* ordered Sc₀.₅In₀.₅N (Pmn2₁, orthorhombic): TASK electron effective mass 0.38 m₀
* MgBe2Se2S (Cc): PBEsol electron effective mass 0.38 m₀